Computed values

RbAg$_{2}$Cl$_{3}$, (010)-cut slab, about 8 Å thick, orientation given in the ordered crystal's axes, with sodium in place of the outermost silver by HSE06 → ionization potential 6.42 eV
(0 0 1)-oriented BaCaSn surface (Pnma, no. 62), t$_{film}$ = 4.8 Å by HSE06 → average nearest-neighbor distance ⟨d$_{NN}$⟩ 3.232 Å, separation of the film's two opposite outermost atomic planes 3.167 Å, minimum atomic pair distance r$_{min}$ 3.143 Å
ZrPtS$_{3}$Te (P3m1, no. 156), point defect V$_{Te}^{×}$, 24-atom supercell by HISS → calculated largest E$_{g}$ near the Fermi energy 0.399 eV, calculated gap between the highest occupied and lowest unoccupied levels 0.399 eV
TiMo$_{5}$IrAg (Pmm2, no. 25), point defect Au$_{Ag}$, sublattice concentration 1/4 by r²SCAN → cell length a 5.002 Å, cell length b 5.018 Å, c 4.980 Å, ⟨d$_{NN}$⟩ (dopant site, 12-fold coordination) 2.816 Å, lattice volume change on a per-atom basis 0.042 %